DFT results

1. LaNiPdAl<sub>5</sub> (Imm2): r2SCAN colour parameter L* 80, CIE a* -2, colour coordinate b* 1, C*<sub>ab</sub> 3
2. ZrFeCoSn (F-43m): r2SCAN colour parameter L* 72, CIE a* 1, colour coordinate b* -5, C*<sub>ab</sub> 5
3. Ta3Ga (I-4): r2SCAN colour parameter L* 78, CIE a* 1, colour coordinate b* 3, C*<sub>ab</sub> 3
4. Mo<sub>3</sub>Rh<sub>3</sub>Pt<sub>2</sub> (Pmmm): r2SCAN colour parameter L* 86, CIE a* 0.00, colour coordinate b* 1, C*<sub>ab</sub> 1
5. ZrMoP (Pnma): r2SCAN colour parameter L* 76, CIE a* -3, colour coordinate b* 0.00, C*<sub>ab</sub> 3
6. LaPd<sub>2</sub>PtSi (P4mm): r2SCAN colour parameter L* 74, CIE a* 3, colour coordinate b* 0.00, C*<sub>ab</sub> 3
7. Cr<sub>4</sub>InAlC<sub>2</sub> (P-6m2): r2SCAN colour parameter L* 77, CIE a* 0.00, colour coordinate b* 8, C*<sub>ab</sub> 8
8. Zn<sub>2</sub>Ga<sub>5</sub>Al<sub>2</sub> (P-1): r2SCAN colour parameter L* 94, CIE a* -1, colour coordinate b* 0.00, C*<sub>ab</sub> 1